crystal, system, method, remark, metastable charge-state transition level (-/2-) referenced to the VBM [eV], metastable charge-state transition level (-/2-) under the CBM [eV]
antiferrodistortive strontium titanium oxide, Mg-on-Ti substitution, hybrid DFT (HSE06), "sensitive to the host's soft mode; the perfect host can distort, which the reference lacks", 0.34, 3.05